At the r2SCAN meta-GGA level, migration of the Ru interstitial in wurtzite beryllia [P63mc] (path: the lowest for long-range travel within one plane, charge +1) (remark: a rival form or path lies close; the supercell may bias an open shell's anisotropy; not checked against measurements) shows a ΔP_min, lowest principal value of the transition-state elastic dipole tensor less the orientational average of the ground-state one (P > 0 for expansion) of -13.2 eV, a ΔP2 (ΔP1 ≤ ΔP2 ≤ ΔP3), principal values of the saddle-point elastic dipole minus the orientation-averaged ground-state dipole, positive = expansive of 0.2 eV and a max. principal value of the migration dipole tensor, transition state minus orientational average of the ground state (> 0 for expansion) of 9.7 eV.